Calculated properties

trigonal Nb-Mn-Zn-Ga compound Nb4Mn6ZnGa (P-3m1) | DFT (r2SCAN) | magnetic moment per atom 0.00 μ_B/atom